{"compound": "monoclinic HfO2", "system": "Cr on the Hf site (Cr_Hf), charge -1, spin 3/2, about C1 symmetry, nucleus: Cr with 6 O at 1.92 to 2.23 Å, part of the defect and with the most spin", "method": "r²SCAN on HSE06 geometries", "remark": "not checked against measurements", "chromium-53 nuclear quadrupole coupling constant (NQCC) [MHz]": 5.15}
{"compound": "CBr2I⁺ → CBr2⁺ + I (gas phase)", "method": "ωB97M-V//ωB97X-D3(BJ)", "remark": "not checked against measurements", "D(0 K) [eV]": 2.76}
{"compound": "Sn(NMe2)4 adsorbed on bare Cu(111)", "system": "molecular adsorption, coverage 0.67 nm⁻²", "method": "rev-vdW-DF2", "remark": "partly dissociated, with a bond stretched by over 18%; at best metastable, as a reacted form is lower in r2SCAN+rVV10", "shortest interfacial N-Cu bond, adsorbate N to substrate Cu [angstrom]": 2.03}
{"compound": "gaseous FeBr2(CO)", "system": "name: dibromo(carbonyl)iron", "method": "CCSD(T)//ωB97X-D3(BJ)", "remark": "not checked against measurements", "first vertical ionization energy [eV]": 9.30, "AIE [eV]": 9.12}
{"compound": "layered hexagonal phase of AlN containing magnesium at 4.17% and tantalum at 2.08% of the cation sites, constrained to stay flat", "system": "zero pressure, one Al45Mg2TaN48 SQS", "method": "DFT (r2SCAN)", "remark": "not checked against measurements", "a lattice parameter [angstrom]": 3.311, "unit-cell parameter c [angstrom]": 4.161}
{"compound": "breaking of the Zr-O bond in a cluster model of ZrO2, ZrF3-OZr(OH)3, by aqueous H2O2 along a pathway that preserves the latter's O-O bond", "system": "microsolvated by 3 extra waters, 1 mol/L etchant, metal binds the entering ligand first", "method": "B3LYP-D4/C-PCM", "remark": "this method missed its lab check; the metal has fewer neighbors than in many solids, so may react far more easily than its film; the metal may hold too few waters; ωB97M-V's barriers on metals are below measured ones; forms with a further bridge, which can be much lower, were left out", "rise in G at 25 °C evaluated between the same two points as the ωB97M-V barrier [kJ mol⁻¹]": 47.3}
{"compound": "tetragonal ScCu2", "space_group": "I4/mmm", "method": "DFT-PBEsol", "unit-cell parameter a [angstrom]": 3.251, "c-axis length [angstrom]": 8.2456}
{"compound": "amorphous In-Ga oxide (In:Ga = 2:1)", "system": "O atom (bonded to 2 In and 1 Ga at 1.84 to 2.13 Å), defect-free, quenched sample 2", "method": "HSE06 on r²SCAN geometries", "remark": "such values missed their lab check; a learned potential made the glass", "¹⁷O quadrupole coupling constant (C_Q) [MHz]": 3.98}
{"compound": "gas-phase abstraction Co(tmeda)Cl2 + H → Co(CH3N(CH2)CH2CH2N(CH3)CH3)Cl2 + H2", "system": "tmeda: tetramethylethylenediamine", "method": "PW6B95-D3(BJ)//ωB97X-D3(BJ)", "remark": "the same calculation in ωB97M-V missed its lab check on activation energies; spin-contaminated", "activation enthalpy ΔH‡ at 298 K for the triplet pathway from isolated reactants [kJ mol⁻¹]": 48.4}
{"compound": "dangling bond on an As atom back-bonded to one As, one Ga and one In, near the interface between Al2O3 and In0.5Ga0.5As(001) terminated by As", "system": "1.4 Å into the In0.5Ga0.5As from interface 2, the lower As-terminated (001) face of In0.5Ga0.5As against Al2O3, total charge 0, reaction: among the atoms of As• + HCl, a step that breaks As-H and forms As-H", "method": "DFT (r2SCAN)", "remark": "one path at one site in one model; a more direct path may be much lower; only H's modes are counted; not checked against measurements", "ZPE(TS) − ZPE(initial state), H isotope [eV]": -0.029, "ΔE_ZPE‡ (forward, D) [eV]": -0.020, "ΔZPE of the reverse barrier with hydrogen [eV]": -0.019, "zero-point correction to the reverse barrier with deuterium [eV]": -0.013, "reaction ZPE change, products minus reactants, with ¹H [eV]": -0.010, "zero-point vibrational energy (ZPVE) correction to the energy of reaction, deuterium case [eV]": -0.007}
{"compound": "Mo at the symmetric (11-23)[1-100] tilt GB in Ru (hcp)", "system": "replacing Ru, 1.21 solute atoms per nm²", "method": "r²SCAN + Landauer transport", "remark": "this method missed its lab check on pure metals' clean boundaries; may not be converged", "segregation-induced change in GB specific resistance [fΩ m²]": -0.005, "AR [fΩ m²]": 0.645, "mean electron reflection probability [%]": 52.9, "conductance per area from the Landauer formula [×10¹⁵ S/m²]": 0.8205}
{"compound": "H-terminated Si(100)-(2×1), one H per dimer atom", "system": "etch step (*Si)Si(OH)3 + H2O(g) + NH3(g) → *SiH + NH3(g) + Si(OH)4(g) (H2O breaking the last Si-Si back bond, with NH3 as the proton's relay; once the site has reacted with 2 H2O), lateral cell area of 1.18 nm²", "method": "ωB97M-V//r²SCAN+rVV10", "remark": "not checked against measurements", "E_coads of both molecules before reaction (negative if bound) [eV]": -0.92, "ΔE (separated reactants → separated products) [eV]": -1.09, "energy change from the separated reactants to the products as adsorbed, desorption not included [eV]": -1.80, "energy to desorb both gaseous products [eV]": 0.71}
{"compound": "cubic BAs", "system": "Be on the B site (Be_B), in the q = -1 charge state", "method": "DFT (r2SCAN)", "distance of the beryllium atom from its nominal lattice position [angstrom]": 0.00}
{"compound": "Mo_4 adsorbed on pristine β-Mo2N(001)", "system": "putative global minimum, unreacted with the surface", "method": "r²SCAN+rVV10", "remark": "this method missed its lab check; rests on an intact structure that is metastable against reacting with the surface; the slab's magnetism may be an artefact", "single-atom removal energy, referenced to an isolated adatom on the surface [eV]": 1.74, "fragmentation energy, N → 2 + 2 atoms, both fragments adsorbed [eV]": 2.07}
{"compound": "one hafnium atom on free-standing graphene with a double vacancy whose 4 edge atoms are replaced by oxygen", "system": "as adsorbed, periodic sheet model with 70 atoms", "method": "r²SCAN+rVV10", "work function of the atom-bearing side [eV]": 4.06}
{"compound": "reaction of adsorbed N,N'-dimethylacetamidinate with adsorbed N2H4 to give adsorbed N,N'-dimethylacetamidine and adsorbed NH2NH on Ir(111)", "system": "HMe-amd: N,N'-dimethylacetamidine, Me-amd: N,N'-dimethylacetamidinate", "method": "RPBE//rev-vdW-DF2", "remark": "not checked against measurements", "reaction energy at infinite separation of the adsorbed species [eV]": 0.21}
{"compound": "gas-phase dissociative ionization e⁻ + Si(SiMe3)Cl2 → Si(SiMe3)Cl + Cl⁺ + 2 e⁻", "method": "ωB97M-V//ωB97X-D3(BJ)", "remark": "not checked against measurements", "thermochemical threshold at 0 K [eV]": 16.66}
{"compound": "polar orthorhombic (Pca21) Hf0.5Zr0.5O2 with Y on 6.25% of the cation sites, compensating vacancies on 1.56% of the O sites and uncompensated vacancies on 3.12% of the O sites", "system": "stress-free, one quasi-random Hf15Zr15Y2O61 cell, uniform polarization reversal with the polar and spacer layers swapping roles", "method": "HSE06 on r²SCAN+rVV10 geometries", "remark": "not checked against measurements; the saddle didn't fully converge; an electronic state is unsure", "energy barrier for polarization reversal [meV per formula unit]": 38.5}
{"compound": "gaseous Ge(allyl)Me3", "system": "name: (allyl)trimethylgermane", "method": "r²SCAN-D4//ωB97X-D3(BJ)", "remark": "not checked against measurements", "first vertical ionization energy [eV]": 8.42, "AIE [eV]": 7.70}
{"compound": "anatase TiO2 supercell of 8 formula units with 2 Ti replaced by Ga and 1 O vacancy", "system": "stress-free, lowest-energy arrangement identified", "method": "DFT (LDA)", "remark": "the same calculation in r2SCAN+rVV10 missed its lab check; the anatase cell is probably only metastable; these methods wrongly put other TiO2 phases below rutile", "energy difference ΔE relative to the rutile structure [meV per formula unit]": -30.7}
{"compound": "interstitial C near the interface of SiO2 on the polar faces of 4H-SiC", "system": "0.9 Å into the amorphous SiO2 from interface 2, the C face, (000-1), of 4H-SiC against SiO2, bonded to 2 O + 1 Si at charge +1, bonded to 2 O + 2 Si at charge -2", "method": "DFT (r2SCAN)", "remark": "one site in one model; one charge is only metastable; includes a wider rearrangement of the stack; the defect moves or rebonds away from this site; its depth differs with its charge; the same calculation in HSE06 missed its lab check", "0/-1 trap level above the valence band edge of 4H-SiC [eV]": 2.94}
{"compound": "gaseous Mn(iPr-amd)", "system": "name: (N,N'-diisopropylacetamidinato)manganese", "method": "binary-encounter-Bethe (BEB) theory on Hartree-Fock orbitals with an ωB97M-V threshold", "remark": "not checked against measurements; Hartree-Fock's electronic state may differ from DFT's", "total electron-impact ionization cross section at 8 eV [Å²]": 0.729, "total electron-impact ionization cross section at 10 eV [Å²]": 1.57, "total electron-impact ionization cross section at 12 eV [Å²]": 2.41, "total electron-impact ionization cross section at 15 eV [Å²]": 4.56, "total electron-impact ionization cross section at 20 eV [Å²]": 10.1, "total electron-impact ionization cross section at 30 eV [Å²]": 18.4}
{"compound": "a-InGaZnO4 model prepared by cooling at 3 K/ps", "system": "O atom (bonded to 2 In, 1 Ga and 1 Zn; 2.97 Å from the defect) at an O vacancy holding one H (charge -1; as H on metal; the missing O was bonded to 2 In and 1 Ga; nearest metals Ga at 1.7 Å, In at 1.8 Å, In at 2.2 Å, Ga at 3.3 Å and Zn at 3.5 Å)", "method": "DFT (r2SCAN)", "remark": "such values missed their lab check; a learned potential made the glass; it may ionize in a larger cell; metals trap two of the electrons, and in HSE06 such forms are almost never as stable as charge +1; the sign means little, as η is near 1", "¹⁷O quadrupole coupling constant (C_Q) [MHz]": -2.60, "quadrupolar asymmetry": 0.96}
{"compound": "bare W(110)", "system": "reaction C2H5S* → C2H5* + S* at a full inhibitor layer of ethanethiol (bound by EtSH → C2H5S* + ½ H2; 6.1 per nm²), 1.48 nm² cell", "method": "optB88-vdW//r²SCAN+rVV10", "remark": "r2SCAN+rVV10 missed its lab check on layers' densities and losses; other bonds change too", "energy barrier [eV]": 0.65}